Computed values

When tetragonal AuTiZr in I4mm (on the lattice of ZrTiPd) is calculated with r2SCAN, the mean Fermi speed is 3.601 10⁵ m/s, the ħω_p (directional average) is 3.472 eV, the ħω_p,ab is 3.669 eV, the c-axis Drude plasma frequency is 3.040 eV, the directionally averaged resistivity–mean free path product is 19.72 10⁻¹⁶ Ω m² and the basal-plane ρλ is 18.04 10⁻¹⁶ Ω m².

We ran rev-vdW-DF2 on tetragonal BiIn in P4/nmm (+0.8% biaxial strain in the (001) plane) and found that its mean Fermi speed is 6.415 10⁵ m/s, its strain energy E_s is 0.824 meV per atom and its ⟨σ_∥⟩ (tension positive) is 0.428 GPa.

We ran r2SCAN on monoclinic PtRhRu2 in P2/m and found that its mean Fermi speed is 4.613 10⁵ m/s, its ħω_p (directional average) is 8.338 eV and its directionally averaged resistivity–mean free path product is 4.214 10⁻¹⁶ Ω m².

We ran PBEsol on orthorhombic SnZnPtRh in Pmmm (remark: doubtful) and found that its mean Fermi speed is 8.476 10⁵ m/s.